First-principles data

Formula & Symmetry & Functional & Surface energy γ [J m-2] \\
\hline
(110)-oriented Lu₆Mg₅Ge₅O₂₄ surface & I4̄2d, #122 & r2SCAN meta-GGA & 1.72 \\